Computed values

Q: What does DFT-HSE06 give for Pb substituting for Zr in Zr3O (P6322) (1 in 18)?
A: The density of states N(E) averaged over approximately EF ± 0.4 eV is 0.483 states/eV per atom.

Task: estimate the DFT-HSE06 result for Cu substituting for Pt (site 1 of 2) in Ba6Pt2PdAu (R3) (1 in 6).
Answer: density of states N(E) averaged over approximately EF ± 0.4 eV 0.531 states/eV per atom